| formula | symmetry | method | remark | εs |
|---|---|---|---|---|
| MgHgS2 | R3m, #160 | DFT (PBEsol) | doubtful | 12.5 |